{"compound": "MgPuI4", "space_group": "P2/m, No. 10", "method": "r2SCAN+rVV10", "nearest neighbours (Mg–I) [Å]": 2.93, "nearest neighbours (Pu–I) [Å]": 3.19}
{"compound": "Ti2Ni3", "space_group": "Cmcm, No. 63", "method": "DFT-r2SCAN", "nearest neighbours (Ti–Ni) [Å]": 2.42}
{"compound": "Hf2ZrZn", "space_group": "P2/m, No. 10", "method": "DFT-r2SCAN", "nearest neighbours (Zr–Zn) [Å]": 2.85, "nearest neighbours (Hf–Zn) [Å]": 2.88, "nearest neighbours (Hf–Hf) [Å]": 3.08}
{"compound": "Ca3Pt6Al2", "space_group": "Im-3m, No. 229", "method": "DFT-r2SCAN", "nearest neighbours (Pt–Al) [Å]": 2.55, "nearest neighbours (Ca–Pt) [Å]": 3.04}
{"compound": "SrAl3", "space_group": "Pmmn, No. 59", "method": "DFT-r2SCAN", "nearest neighbours (Al–Al) [Å]": 2.73, "nearest neighbours (Sr–Al) [Å]": 3.33}
{"compound": "YPdAuSi2", "space_group": "I-4m2, No. 119", "method": "DFT-r2SCAN", "nearest neighbours (Si–Si) [Å]": 2.30, "nearest neighbours (Au–Si) [Å]": 2.50, "nearest neighbours (Pd–Si) [Å]": 2.50, "nearest neighbours (Y–Si) [Å]": 3.16}
{"compound": "BaCoGa", "space_group": "P4/nmm, No. 129", "method": "r2SCAN+rVV10", "nearest neighbours (Co–Ga) [Å]": 2.39, "nearest neighbours (Ba–Co) [Å]": 3.38}
{"compound": "La8P3Te4Se", "space_group": "R-3m, No. 166", "method": "r2SCAN+rVV10", "nearest neighbours (La–P) [Å]": 2.97, "nearest neighbours (La–Se) [Å]": 3.05, "nearest neighbours (La–Te) [Å]": 3.22}
{"compound": "K2NiCl3F", "space_group": "Immm", "method": "r2SCAN+U", "nearest neighbours (Ni–F) [Å]": 2.04, "nearest neighbours (Ni–Cl) [Å]": 2.44, "nearest neighbours (K–Cl) [Å]": 3.06}
{"compound": "Sc2Ni3Ga5", "space_group": "Cmc21, No. 36", "method": "DFT-r2SCAN", "nearest neighbours (Ni–Ga) [Å]": 2.37, "nearest neighbours (Sc–Ni) [Å]": 2.65, "nearest neighbours (Sc–Ga) [Å]": 2.82}
{"compound": "Na3Ce2ZrSe6", "space_group": "C2/m", "method": "r2SCAN+rVV10", "nearest neighbours (Zr–Se) [Å]": 2.74, "nearest neighbours (Na–Se) [Å]": 2.93, "nearest neighbours (Ce–Se) [Å]": 2.94}
{"compound": "BaGa2Al2", "space_group": "I4/mmm, No. 139", "method": "DFT-r2SCAN", "nearest neighbours (Ga–Al) [Å]": 2.68, "nearest neighbours (Ba–Al) [Å]": 3.53}
{"compound": "K2AgBi", "space_group": "Cmcm, No. 63", "method": "r2SCAN+rVV10", "nearest neighbours (Ag–Bi) [Å]": 2.78, "nearest neighbours (K–Bi) [Å]": 3.59}
{"compound": "Au2RuBr6", "space_group": "C2/c, No. 15", "method": "r2SCAN+rVV10", "nearest neighbours (Ru–Br) [Å]": 2.41, "nearest neighbours (Au–Br) [Å]": 2.44}
{"compound": "Y4Cu3In", "space_group": "Pmm2, No. 25", "method": "DFT-r2SCAN", "nearest neighbours (Cu–Cu) [Å]": 2.66, "nearest neighbours (Cu–In) [Å]": 2.78, "nearest neighbours (Y–Cu) [Å]": 2.83}
{"compound": "Ti2AuN", "space_group": "P63/mmc", "method": "DFT-r2SCAN", "nearest neighbours (Ti–N) [Å]": 2.08, "nearest neighbours (Ti–Au) [Å]": 2.84}
{"compound": "Ru2ZrSi", "space_group": "Fm-3m", "method": "DFT-r2SCAN", "nearest neighbours (Ru–Si) [Å]": 2.67, "nearest neighbours (Ru–Zr) [Å]": 2.67}
{"compound": "Mn4SbSe8", "space_group": "R-3m, No. 166", "method": "DFT-r2SCAN", "nearest neighbours (Mn–Se) [Å]": 2.53, "nearest neighbours (Sb–Se) [Å]": 2.81}
{"compound": "Mg2CrRh9", "space_group": "P4/mmm", "method": "DFT-r2SCAN", "nearest neighbours (Cr–Rh) [Å]": 2.65, "nearest neighbours (Rh–Rh) [Å]": 2.65, "nearest neighbours (Mg–Rh) [Å]": 2.70}
{"compound": "SrLaGe2", "space_group": "Pmc21, No. 26", "method": "DFT-r2SCAN", "nearest neighbours (Ge–Ge) [Å]": 2.64, "nearest neighbours (La–Ge) [Å]": 3.21, "nearest neighbours (Sr–Ge) [Å]": 3.21}
{"compound": "BaCdScF7", "space_group": "Cmcm, No. 63", "method": "DFT-r2SCAN", "nearest neighbours (Sc–F) [Å]": 2.02, "nearest neighbours (Cd–F) [Å]": 2.30, "nearest neighbours (Ba–F) [Å]": 2.76}
{"compound": "AcNbON2", "space_group": "P4mm, No. 99", "method": "DFT-r2SCAN", "nearest neighbours (Nb–O) [Å]": 1.92, "nearest neighbours (Nb–N) [Å]": 2.07, "nearest neighbours (Ac–N) [Å]": 2.66}
{"compound": "Sc4GeAsSe2", "space_group": "P2/m, No. 10", "method": "DFT-r2SCAN", "nearest neighbours (Sc–Ge) [Å]": 2.67, "nearest neighbours (Sc–As) [Å]": 2.70, "nearest neighbours (Sc–Se) [Å]": 2.78}
{"compound": "Ca5Pd6Ag", "space_group": "Immm, No. 71", "method": "DFT-r2SCAN", "nearest neighbours (Ca–Pd) [Å]": 2.86, "nearest neighbours (Pd–Ag) [Å]": 2.91}
{"compound": "La6GeS5", "space_group": "C2/m, No. 12", "method": "r2SCAN+rVV10", "nearest neighbours (La–S) [Å]": 2.96, "nearest neighbours (La–Ge) [Å]": 2.98}
{"compound": "Tl2Y2Te3S", "space_group": "P3m1, No. 156", "method": "r2SCAN+rVV10", "nearest neighbours (Y–S) [Å]": 2.79, "nearest neighbours (Y–Te) [Å]": 3.05, "nearest neighbours (Tl–S) [Å]": 3.34, "nearest neighbours (Tl–Te) [Å]": 3.38}
{"compound": "Ni2CoS6", "space_group": "C2/m", "method": "r2SCAN+rVV10", "nearest neighbours (Co–S) [Å]": 2.22, "nearest neighbours (Ni–S) [Å]": 2.23}
{"compound": "CsHgPd2F8", "space_group": "P-1, No. 2", "method": "DFT-r2SCAN", "nearest neighbours (Pd–F) [Å]": 1.91, "nearest neighbours (Hg–F) [Å]": 2.26, "nearest neighbours (Cs–F) [Å]": 2.92}
{"compound": "C22H30FeO4", "space_group": "P-1, No. 2", "method": "r2SCAN+rVV10", "nearest neighbours (H–C) [Å]": 1.08, "nearest neighbours (C–O) [Å]": 1.21, "nearest neighbours (C–C) [Å]": 1.42, "nearest neighbours (Fe–C) [Å]": 2.03}
{"compound": "Ca2Pt6Ge3", "space_group": "P-62m, No. 189", "method": "DFT-r2SCAN", "nearest neighbours (Pt–Ge) [Å]": 2.41, "nearest neighbours (Ca–Pt) [Å]": 3.00}
{"compound": "Sr15Ca4Mg", "space_group": "P4/mmm, No. 123", "method": "DFT-r2SCAN", "nearest neighbours (Sr–Mg) [Å]": 3.97, "nearest neighbours (Sr–Sr) [Å]": 3.97, "nearest neighbours (Sr–Ca) [Å]": 4.20}
{"compound": "CsCo2PdCl8", "space_group": "R-3", "method": "r2SCAN+U+rVV10", "nearest neighbours (Co–Cl) [Å]": 2.20, "nearest neighbours (Pd–Cl) [Å]": 2.42, "nearest neighbours (Cs–Cl) [Å]": 3.59}